vdW-DF2 gives SiCl4 adsorbed on bare Pd(111) (coverage 0.95 per nm², intact) (remark: the same calculation in r2SCAN+rVV10 missed its lab check; at best metastable, as a reacted form is lower in r2SCAN+rVV10) an adsorption energy, defined as E(adsorbate/surface) − E(surface) − E(free adsorbate) of 0.11 eV.